With r2SCAN, we obtain for a SiO2(010) slab (Cm) an E_vac − EF of 7.02 eV. When SiO2 (phase not stated) is measured, the work function is 5 eV.
Calculations on a Nb2SbO6F(031) slab (Imma) with r2SCAN (remark: perhaps lowered by a distortion) yield a surface energy of 0.24 J/m2.